Calculated properties

Ti2MoC2Si in P3m1, neutral Mo antisite on the Ti site (site 3 of 4), cell size N_atoms = 48 / HSE / density of electronic states g(E) within roughly 0.4 eV on either side of the Fermi level: 0.323 states/eV per atom
Ba2Nb5O9 in P4/mmm, substitutional Pb impurity at the Nb site (5-fold site), site fraction 1/10 / AM05 / density of electronic states g(E) within roughly 0.4 eV on either side of the Fermi level: 0.220 states/eV per atom
NaPdTl2F6 in I4/mmm / TM / density of electronic states g(E) within roughly 0.4 eV on either side of the Fermi level: 0.296 states/eV per atom
iridium in I4/mmm, substitutional As impurity, site fraction 1/36 / GGA-PBEsol / density of electronic states g(E) within roughly 0.4 eV on either side of the Fermi level: 0.947 states/eV per atom